{"formula": "(111)-oriented antifluorite lithium selenide surface", "sg": "Fm3̄m", "case": "13.7-Å-thick slab", "xc": "PBEsol+D3(BJ)", "surface energy γ [J m-2]": 0.69}
{"formula": "orthorhombic cesium lead tribromide (CsPbBr₃)", "sg": "Pnma", "case": "(010) face, 9.0-Å-thick slab", "xc": "revPBE", "remark": "doubtful: it includes the strain energy of another functional's geometry", "surface energy γ [J m-2]": 0.07}
{"formula": "(101̄0)-oriented hexagonal TaSiC₂ surface", "sg": "P6₃mc", "case": "5.6-Å-thick slab", "xc": "MACE-MPA-0 (machine-learned potential)", "surface energy γ [J m-2]": 1.49}
{"formula": "(112̄0)-oriented rhombohedral ZnK₄CSe surface", "sg": "R3m", "case": "11.1-Å-thick slab", "xc": "MACE-MPA-0 (machine-learned potential)", "surface energy γ [J m-2]": 0.18}
{"formula": "(112̄0)-oriented rhombohedral WTiCP surface", "sg": "R3m", "case": "4.7-Å-thick slab", "xc": "r²SCAN", "surface energy γ [J m-2]": 2.02}
{"formula": "(112̄0)-oriented rhombohedral AlGaN₂ surface", "sg": "R3̄m", "case": "8.9-Å-thick slab", "xc": "PBE", "surface energy γ [J m-2]": 2.22}
{"formula": "(112̄0)-oriented rhombohedral GaIn₄As₂Sb₃ surface", "sg": "R3m", "case": "8.9-Å-thick slab", "xc": "r²SCAN", "remark": "doubtful: it includes the strain energy of another functional's geometry", "surface energy γ [J m-2]": 0.45}
{"formula": "(101)-oriented tetragonal Al₄CuPt surface", "sg": "P4/mmm", "case": "13.4-Å-thick slab", "xc": "PBEsol", "surface energy γ [J m-2]": 1.35}
{"formula": "(010)-oriented monoclinic Nb₂AsP surface", "sg": "Pc", "case": "9.6-Å-thick slab", "xc": "PET-OMat-S+D3(BJ) (machine-learned potential)", "surface energy γ [J m-2]": 2.53}
{"formula": "(100)-oriented orthorhombic Al₂NiPt surface", "sg": "Pmn2₁", "case": "4.1-Å-thick slab", "xc": "PBEsol", "remark": "doubtful: it includes the strain energy of another functional's geometry", "surface energy γ [J m-2]": 1.92}
{"formula": "(101̄0)-oriented trigonal Sr₂BaO₃ surface", "sg": "P3̄m1", "case": "6.4-Å-thick slab", "xc": "PBEsol", "surface energy γ [J m-2]": 1.29}
{"formula": "rock-salt CdS", "sg": "Fm-3m", "case": "(001) surface, 13.6 Å film", "xc": "LAK", "remark": "doubtful: it includes the strain energy of another functional's geometry", "surface energy γ [J m-2]": 0.30}
{"formula": "(110)-oriented tetragonal strontium disilicide surface", "case": "14.0-Å-thick slab", "xc": "r²SCAN+D4", "remark": "doubtful: it includes the strain energy of another functional's geometry", "surface energy γ [J m-2]": 0.81}
{"formula": "(100)-oriented orthorhombic GaInN₂ surface", "sg": "Pmn2₁", "case": "5.1-Å-thick slab", "xc": "PBE", "surface energy γ [J m-2]": 1.35}
{"formula": "(100)-oriented tetragonal SnZr₂SiO₈ surface", "sg": "I4̄m2", "case": "3.4-Å-thick slab", "xc": "rigid-ion Morse (force field)", "surface energy γ [J m-2]": 1.66}
{"formula": "(001)-oriented orthorhombic lanthanum titanium trioxide surface", "sg": "Pnma", "case": "5.5-Å-thick slab", "xc": "PBE", "remark": "doubtful: it includes the strain energy of another functional's geometry", "surface energy γ [J m-2]": 1.14}
{"formula": "(001)-oriented monoclinic Ir₂Co surface", "sg": "C2/c", "case": "10.8-Å-thick slab", "xc": "SevenNet-0 (machine-learned potential)", "surface energy γ [J m-2]": 2.17}
{"formula": "(0001)-oriented β-silicon nitride surface", "case": "5.8-Å-thick slab", "observed": "Si3N4 (phase not stated): mean surface energy = 1.8 J/m² (clean powder surface)", "xc": "r²SCAN", "remark": "doubtful: it includes the strain energy of another functional's geometry", "surface energy γ [J m-2]": 2.92}
{"formula": "monoclinic InGaO3", "sg": "C2/m", "case": "(100) surface, 19.0 Å film", "xc": "PBE", "remark": "doubtful: it includes the strain energy of another functional's geometry", "surface energy γ [J m-2]": 0.35}
{"formula": "(110)-oriented orthorhombic Pt₃Cs₂S₂Se₂ surface", "sg": "Fmm2", "case": "11.2-Å-thick slab", "xc": "PBEsol", "surface energy γ [J m-2]": 0.82}
{"formula": "LiIr", "sg": "P-6m2", "case": "(11-20) surface, 7.9 Å film", "xc": "LDA", "surface energy γ [J m-2]": 2.64}
{"formula": "HfZr", "sg": "P-6m2", "case": "(11-20) surface, 6.4 Å film", "xc": "LDA", "remark": "doubtful: it includes the strain energy of another functional's geometry", "surface energy γ [J m-2]": 2.15}
{"formula": "(101̄0)-oriented hexagonal AlGaInAs₃ surface", "sg": "P6₃mc", "case": "10.6-Å-thick slab", "xc": "r²SCAN+SOC", "remark": "doubtful: it includes the strain energy of another functional's geometry", "surface energy γ [J m-2]": 0.57}
{"formula": "Cu", "sg": "Fm-3m", "case": "(110) surface, 7.6 Å film", "observed": "Cu (Fm-3m): mean surface energy = 1.78 J/m²", "xc": "EAM (force field)", "surface energy γ [J m-2]": 1.47}